Computed values

DFT-r2SCAN run on SbSc₂Sn (Cmcm) finished: smallest principal plasma frequency = 1.83 eV, maximum plasma frequency over all directions = 3.41 eV, plasma frequency along the a axis = 1.83 eV, b-axis plasma frequency = 2.22 eV, unscreened plasma frequency along c = 3.41 eV, r.m.s. velocity on the Fermi surface = 4.09 10⁵ m/s
DFT-r2SCAN run on CsTlPb (Cm) finished: smallest principal plasma frequency = 0.50 eV, maximum plasma frequency over all directions = 4.92 eV, plasma frequency along the a axis = 0.68 eV, b-axis plasma frequency = 4.92 eV, unscreened plasma frequency along c = 0.90 eV, r.m.s. velocity on the Fermi surface = 6.16 10⁵ m/s
r2SCAN+rVV10 run on La4Pt2Bi (Cmcm) finished: smallest principal plasma frequency = 1.77 eV, maximum plasma frequency over all directions = 2.38 eV, plasma frequency along the a axis = 2.18 eV, b-axis plasma frequency = 1.77 eV, unscreened plasma frequency along c = 2.38 eV, r.m.s. velocity on the Fermi surface = 2.91 10⁵ m/s
DFT-r2SCAN run on CSTi₂ (P6₃/mmc) finished: smallest principal plasma frequency = 2.43 eV, maximum plasma frequency over all directions = 2.85 eV, plasma frequency along the a axis = 2.85 eV, b-axis plasma frequency = 2.85 eV, unscreened plasma frequency along c = 2.43 eV, r.m.s. velocity on the Fermi surface = 3.89 10⁵ m/s
DFT-r2SCAN run on Ti8ON7 (Fm-3m) finished: smallest principal plasma frequency = 4.52 eV, maximum plasma frequency over all directions = 4.52 eV, plasma frequency along the a axis = 4.52 eV, b-axis plasma frequency = 4.52 eV, unscreened plasma frequency along c = 4.52 eV, r.m.s. velocity on the Fermi surface = 4.41 10⁵ m/s
DFT-PBEsol run on Ba₂NbO₄ (I4/mmm) finished: smallest principal plasma frequency = 2.48 eV, maximum plasma frequency over all directions = 3.47 eV, plasma frequency along the a axis = 3.47 eV, b-axis plasma frequency = 3.47 eV, unscreened plasma frequency along c = 2.48 eV, r.m.s. velocity on the Fermi surface = 4.09 10⁵ m/s
DFT-r2SCAN run on VCoSb (F-43m) finished: smallest principal plasma frequency = 1.90 eV, maximum plasma frequency over all directions = 1.90 eV, plasma frequency along the a axis = 1.90 eV, b-axis plasma frequency = 1.90 eV, unscreened plasma frequency along c = 1.90 eV, r.m.s. velocity on the Fermi surface = 1.50 10⁵ m/s
DFT-r2SCAN run on C15 Ir₂Sc finished: smallest principal plasma frequency = 2.79 eV, maximum plasma frequency over all directions = 2.79 eV, plasma frequency along the a axis = 2.79 eV, b-axis plasma frequency = 2.79 eV, unscreened plasma frequency along c = 2.79 eV, r.m.s. velocity on the Fermi surface = 2.72 10⁵ m/s
DFT-r2SCAN run on Ni₂Sc₃Zn₉ (Immm) finished: smallest principal plasma frequency = 3.84 eV, maximum plasma frequency over all directions = 4.50 eV, plasma frequency along the a axis = 4.50 eV, b-axis plasma frequency = 3.88 eV, unscreened plasma frequency along c = 3.84 eV, r.m.s. velocity on the Fermi surface = 3.88 10⁵ m/s
DFT-r2SCAN run on Ba3Ta4O12 (Im-3m) finished: smallest principal plasma frequency = 3.67 eV, maximum plasma frequency over all directions = 3.67 eV, r.m.s. velocity on the Fermi surface = 6.18 10⁵ m/s, ρλ = 22.8 10⁻¹⁶ Ω m², best-axis ρλ product = 22.8 10⁻¹⁶ Ω m², resistivity scaling figure of merit ρ0 × λ (worst axis) = 22.8 10⁻¹⁶ Ω m²
DFT-r2SCAN run on Hf₃Si₂ (P4/mbm) finished: smallest principal plasma frequency = 3.28 eV, maximum plasma frequency over all directions = 4.05 eV, plasma frequency along the a axis = 3.28 eV, b-axis plasma frequency = 3.28 eV, unscreened plasma frequency along c = 4.05 eV, r.m.s. velocity on the Fermi surface = 3.65 10⁵ m/s